Computed values

Compound, Space group, System, experimental value, Functional, Result
Y2AlGe2, No. 71, -, -, LDA, theoretical density 5.75 g/cc; DOS at E_F 0.53 per eV per atom
thallium antimony sulfide, No. 2, -, -, r²SCAN, computed minimum direct energy gap 1.71 eV
Li3Ni2Mn3O8, No. 166, -, -, r2SCAN+rVV10, atomic volume 8.9 A^3/atom
Cs2KSb, No. 225, -, -, r2SCAN+rVV10, magnetic moment per atom 0.00 μB per atom
NaUVO6, No. 143, -, -, r²SCAN, atomic volume 13.5 A^3/atom
BaLaTi2O5, No. 123, -, -, "PBEsol+DMFT at 600 K, paramagnetic", mass renormalisation factor within DMFT 1.4; γ_DMFT per f.u. 12.7 mJ/(mol K²); largest unscreened (instantaneous) local moment along one axis within DMFT 1.33 μ_B; largest screened local moment along one axis from paramagnetic DMFT 0.2 μ_B; paramagnetic DMFT band gap 0.0 eV
POBrCl2, No. 62, -, -, r2SCAN+rVV10, atomic volume 24.5 A^3/atom
ZnSc2S4, Fd-3m, "gap: G0W0, wavelength: 589, thickness: 500", -, "r2SCAN+rVV10 with independent particles and G0W0's gap, at long wavelengths", zero-frequency IPA refractive index n(0) 2.47; independent-particle birefringence Δn in the long-wavelength limit 0.000
AgHg2AlS4, No. 82, -, -, r2SCAN+rVV10, magnetic moment per atom 0.00 μB per atom
Cs3NiSiO5, Cc, -, -, r2SCAN+U, largest site-resolved magnetic moment 0.77 μ_B; magnetisation μ_0M 0.00 T; energy of the lowest non-ferromagnetic order relative to the ferromagnetic state -5 meV per magnetic atom
TlFeS2, No. 119, -, "TlFeS2 (C2/m): ordered moment = 1.85 μB (for Fe, moment perpendicular to chain)", r²SCAN, largest site-resolved magnetic moment 3.38 μ_B; magnetisation μ_0M 0.00 T; energy of the lowest non-ferromagnetic order relative to the ferromagnetic state -486.9 meV per magnetic atom
Bi2CoFeO6, No. 107, -, -, r2SCAN+U, magnetic moment per atom 0.00 μB per atom